Simulation summary

corundum-type vanadium(III) oxide (space group R-3c) | r2SCAN+SOC | calculated bandgap 0.00 eV [measured: V2O3 (monoclinic, C2/c): optical gap 0.66 eV (low-temperature insulating phase)]
Ga7P5Sb2 (space group R3m) | GFN1-xTB (tight binding) | atomic volume 24.2 Å^3/atom